With PET-OMat-S (machine-learned potential), we obtain for Ga3La2Sc (#123) a C44 of 41.99 GPa, a Poisson's ratio νH in the Hill approximation of 0.316, a polycrystalline longitudinal elastic wave velocity vl of 3.842 km/s, a transverse sound velocity vt of the polycrystalline aggregate of 1.992 km/s and an elastic-constant Debye temperature TD of 229.9 K.